perovskite-type CaTiO3 co-doped on the O sublattice with 1 N and 1 F per 8 formula units (energetically preferred among sampled configurations, mechanically free, P1 structure) was studied in DD-PBE0 on r2SCAN+rVV10 geometries (remark: not checked against measurements), where its calculated energy gap equals 3.60 eV.